15R-zinc sulfide, under +6.75% shear between [11-20] and [1-100]
functional: PBEsol
electron effective mass: 0.17 electron masses
experiment: unstrained ZnS (hexagonal (C6v)): electron mass 0.28 m_e (single crystal)

SrPbTi2O6 [Pmm2], on the lattice of SrPbZr2O6
functional: PBE+U
theoretical smallest direct gap: 2.481 eV

CaH2O2, ultrathin sheet
functional: r2SCAN
lowest optical phonon at the zone centre (negative if imaginary): 249.1 cm⁻¹

ordered YSc0.5Ga0.5N2 [R-3m]
functional: SevenNet-0+D3(BJ) (machine-learned potential)
volume: 12.4 Å³ per atom